Calculated properties

a shorted capacitor of wurtzite ZnO (0001) between Ta-ended TaC(111) electrodes, 8 cation planes thick, rock-salt TaC strained to fit the film, single domain, planes counted from the interface that the polarization points away from; r2SCAN+rVV10 (remark: not checked against measurements; an interface reacted); avg. cation Bader charge, cation plane no. 1 1.25 e; avg. cation Bader charge, cation plane no. 2 1.25 e; avg. cation Bader charge, cation plane no. 3 1.26 e; avg. cation Bader charge, cation plane no. 4 1.26 e; avg. cation Bader charge, cation plane no. 5 1.26 e; avg. cation Bader charge, cation plane no. 6 1.27 e
interstitial Nb in amorphous W$_2$C, initial guess: largest voids, structure relaxed, mean across sites; r2SCAN meta-GGA (remark: this method missed its lab check; a learned potential made the glass; some hops end in hardly any well; single hops understate the barrier to diffusion); E$_m$ of the easiest single hop 2.82 eV
SiH3Cl adsorbed on Si-terminated tetragonal MoSi2(112) precovered with 4.0 PF3 per nm², 1.24 nm² cell; rev-vdW-DF2 (remark: an adsorbed state may be short-lived; the layer has a lower arrangement that the search missed; the search may have missed a lower arrangement of the layer); intramolecular Si–H bond length of the adsorbed species 1.49 Å; intramolecular Si–Cl bond length of the adsorbed species 2.08 Å
reaction Rh(Me-amd)(CO)2* → Rh(CO)2* + Me-amd* on Rh(111) precovered with 10.2 Si per nm², 1.57 nm² cell, Me-amd: N,N'-dimethylacetamidinate; RPBE//rev-vdW-DF2 (remark: the surface itself rearranges); activation energy from the adsorbed reactant 0.09 eV; transition-state energy referenced to the vapor-phase reactant -1.68 eV
α-cristobalite SiO2(101) with 4.9 NH2 per nm², etch step (*O)2SiF2 + H2O(g) → (*O)SiF2(OH) + *OH (H2O breaking the Si-O back bond; once the site has reacted with 1 HF), 1.63 nm² cell; r2SCAN+rVV10 (remark: not checked against measurements; the surface is metastable, as it has a lower form); adsorption energy E$_{ads}$ before reaction (negative = exothermic) -0.50 eV; reaction energy from separated reactants to product 0.02 eV; relative energy of the product at the best site found (separated reactants as zero) -0.43 eV
bixbyite indium oxide (space group Ia$\bar{3}$, no. 206), Cr$_\text{In}$, indium site of point symmetry C2, charge-neutral, total spin moment 3 μ$_B$ per defect; PBEsol (partly with r2SCAN force constants) + T-matrix and Boltzmann transport (remark: the same calculation in r2SCAN missed its lab check; leaves out scattering by the defect's spin or reorientation; sensitive to a small gap between the defect's levels); defect density threshold for 10% suppression of κ$_{ph}$ at T = 300 K 2.5e+20 cm^-3
ZrSiO4 (space group I41/amd), La on Zr's site, net spin 2 μB at charge +1 and 1 μB at charge 0; HSE06 hybrid DFT (remark: from an extrapolated curve; such values missed their lab check); relaxation energy in charge state +1, from the equilibrium geometry of charge state 0 0.78 eV; dimensionless Huang–Rhys coupling constant S for the defect relaxing in charge state +1 from its charge 0 geometry 18
a-In-Ga-O (cation ratio In:Ga = 3:1), O atom (neighbours Ga at 1.93 Å (which has 4 O), In at 2.20 Å (5 O), In at 2.37 Å (5 O), In at 2.42 Å (6 O); 3.18 Å from the defect) at an O vacancy (charge 0; the missing O was bonded to 2 In and 2 Ga; nearest metals Ga at 1.7 Å, In at 2.3 Å, Ga at 2.4 Å, In at 2.5 Å and Ga at 3.5 Å), broadening = 1 eV, energy calibrated to expt. ZnO peak; LAK with a full core hole on r2SCAN geometries (remark: not checked against measurements; a learned potential made the glass; the structure isn't a minimum in HSE06; it may ionize in a larger cell); O K-edge XAS peak cross-section (1st of 2 peaks) 1.54 Mb; cross section at the 2nd of 2 maxima in the O K-edge NEXAFS 0.66 Mb
the reaction CH2NH* → CH2* + NH* on Al-terminated D023-ZrAl3(110); RPBE//rev-vdW-DF2 (remark: not checked against measurements); reaction energy with each species adsorbed separately -1.30 eV
C substituting for Si at the coincidence interface of Si-terminated NiSi2(111) with Ti-terminated TiN(111), one solute atom per 0.88 nm², matched at 7:12 surface cells, rotated by 10.9°, TiN strained by -2.8% and -2.8%; r2SCAN meta-GGA (remark: not checked against measurements; an idealized interface, with no sites tried inside the TiN); segregation energy from its most stable form, off the lattice sites beside an empty Si site, in bulk NiSi2 (negative if bound) (most stable site) -2.16 eV
a-In–Ga–Zn–O with cation ratio In:Ga:Zn = 1:1:2, O atom (bonded to 2 Ga and 1 Zn; to 1 Ga and 2 Zn without the defect; 2.66 Å from the defect) at an O vacancy with one H 4.3 Å away (charge -1; as H on metal; the missing O was bonded to 2 In and 2 Zn; the metals nearest to the vacant site are In at 1.7 Å, Zn at 1.9 Å, Zn at 2.0 Å, Zn at 2.6 Å and Zn at 3.3 Å); HSE06 on r2SCAN geometries (remark: such values missed their lab check; a learned potential made the glass; it may ionize in a larger cell; metals trap two of the electrons, and in HSE06 such forms are almost never as stable as charge +1; includes a lasting rearrangement of the glass; the sign means little, as η is near 1); ¹⁷O quadrupole coupling constant (C_Q) 4.55 MHz
InAl3As4 (space group P-43m), Pb on In's site, an ordered alloy; HSE06 hybrid DFT (remark: this method missed its lab check); maximum stable charge state 1 e; lowest stable charge state -1 e
amorphous In-Zn oxide (In:Zn = 2:1), O atom (neighbours In at 2.14 Å (which has 5 O), In at 2.19 Å (5 O), In at 2.24 Å (6 O), In at 2.28 Å (6 O)), defect-free, quenched sample 1, 1 eV broadening, energy scale calibrated to ZnO's measured peak; LAK with a full core hole on r2SCAN geometries (remark: not checked against measurements; a learned potential made the glass); O K-edge XAS peak cross-section (1st of 4 peaks) 1.17 Mb; cross section at the 2nd of 4 maxima in the O K-edge NEXAFS 0.81 Mb; O K-edge XANES peak cross-section (peak 3 of 4) 0.39 Mb; O K-edge NEXAFS peak height (absolute cross section, 4th of 4 peaks) 0.40 Mb
Pca2_1 Hf$_{0.5}$Zr$_{0.5}$O$_2$:(Gd,Ti) with 6.25% Gd and 3.12% Ti on the cation sublattice and 1.56% charge-compensating V_O on the O sublattice, zero stress, single Zr$_{15}$Hf$_{14}$Gd$_2$TiO$_{63}$ SQS, single domain, axis 1 ∥ long axis, axis 3 ∥ P (fluorite reference); DFT (PBEsol) (remark: not checked against measurements; uncertain, as one strain is very soft); 31 component of the piezoelectric strain tensor d -2.5 pm/V; 32 component of the piezoelectric strain tensor d -2.3 pm/V; 15 component of the piezoelectric strain tensor d -2.2 pm/V; 24 component of the piezoelectric strain tensor d 10.3 pm/V
IrAl (space group Pm-3m), Ge migration by the vacancy mechanism, on Ir's site, paired with a vacancy of Ir; r2SCAN meta-GGA (remark: not checked against measurements; the ideal crystal is unstable in this method); solute–vacancy binding energy (positive = attractive) 0.07 eV
a-In–Ga–Zn–O with cation ratio In:Ga:Zn = 2:1:3, O atom (neighbours In at 2.14 Å (which has 5 O), In at 2.24 Å (6 O), In at 2.26 Å (5 O), In at 2.30 Å (6 O)), quenched structure 4, no defects, broadening of 1 eV, energy axis shifted so the ZnO peak matches experiment; r2SCAN with a full core hole (remark: such values missed their lab check; a learned potential made the glass); leading-edge position of the O K-edge XAS at σ$_{abs}$ = 0.25 Mb 531.44 eV; spectral centroid E$_c$ of the oxygen K-edge absorption in the range 528 to 548 eV 538.16 eV; O K-edge XANES peak energy (peak 1 of 3) 533.0 eV; O K-edge absorption peak energy (2nd of 3 peaks) 537.7 eV; O K-edge photoabsorption peak location (no. 3 of 3) 546.8 eV
zinc-blende gallium arsenide (space group F$\bar{4}$3m, no. 216), Vac$_\text{Ga}$–B$_\text{Ga}$, charge -1, spin 1, about Cs symmetry, nucleus: As with 4 Ga at 2.45 to 2.48 Å, 6.87 Å from the atom with the most spin, mean of 2 alike; PBEsol on HSE06 geometries; ⁷⁵As nuclear quadrupole coupling constant 10.8 MHz; Voronoi spin population of the atom 0.041 electrons
CH3 adsorbed on Si-terminated CoSi2(111) precovered with 0.7 iPr-dad per nm², 1.49 nm² cell, iPr-dad: 1,4-diisopropyl-1,4-diazabutadiene; r2SCAN+rVV10//rev-vdW-DF2 (remark: the same calculation in rev-vdW-DF2 missed its lab check on clean surfaces; the clean surface's cell may differ in width); change in adsorbate binding energy from the clean surface (positive = weakened, negative = strengthened) 0.02 eV
silicon nitride Si-N scission by HF$_2$⁻ with NH$_4$⁺ (aqueous, cluster model Si(NHSiH$_3$)(NH$_2$)$_2$-NHSiH$_3$), 1 M pre-complexed etchant, +3 explicit H2O, associative route; LC-ωPBE-D3(BJ)/SMD//B3LYP-D4 (remark: this method missed its lab check; in ωB97M-V/SMD it lies below a neighboring minimum, so is no barrier from that side); free energy of the H-transfer transition state TS4 relative to the isolated reactants at 25 °C -23.8 kJ mol⁻¹
orthorhombic strontium bismuth tantalate (space group Cmc2$_1$, no. 36), Ca$_\text{Bi}$; DD-RSH-CAM; minimum Ca–O interatomic distance in charge state +1 2.25 Å; calcium displacement from the lattice site in the +1 charge state 0.47 Å; minimum Ca–O interatomic distance in charge state -1 2.30 Å; calcium displacement from the lattice site in the -1 charge state 0.05 Å
wurtzite gallium nitride, Vac$_\text{N}$–Al$_\text{Ga}$, net magnetization 1 μB (q = +2), 0 μB (q = +1); HISS (remark: one charge is never the lowest (negative U); the pair isn't bound at some charges); configuration coordinate displacement ΔQ for the +2/+1 transition 3.40 amu^½ Å; largest atom displacement on changing charge state, +2/+1 0.21 Å
CH3 adsorbed on Ru(0001) precovered with 9.8 CO per nm², 1.02 nm² cell; rev-vdW-DF2; shortest C-Ru distance (adsorbate C, surface Ru) 2.33 Å; intramolecular C–H bond length of the adsorbed species 1.11 Å
reaction Mo(PhEt)2* → Mo(cyclo[C(CHCH3)CHCHCHCHCH])(PhEt)* + H* on Mo(321) precovered with 7.8 O per nm², 1.67 nm² cell, PhEt: ethylbenzene; rev-vdW-DF2 (remark: this method missed its lab check on clean surfaces' barriers; a pose with a barely broken bond is lower; an adsorbate's ring lies on the surface, and has nearly left its metal; an adsorbed state may be short-lived); activation energy from the adsorbed reactant 0.54 eV
decomposition of surface-bound H$_2$O to surface-bound OH and H on Ir(211) with 1.8 coadsorbed CH$_2$CHCH$_2$ per nm², slab area 1.09 × 10⁻¹⁴ cm² per cell; harmonic transition-state theory on RPBE//rev-vdW-DF2; base-10 logarithm of the forward reaction rate constant in s⁻¹ at 200 °C 9.4; base-10 logarithm of the forward reaction rate constant in s⁻¹ at 300 °C 10.0; base-10 logarithm of the forward reaction rate constant in s⁻¹ at 400 °C 10.4; 300 °C reverse rate constant per site at unit coverages, log10(k/s⁻¹) 3.7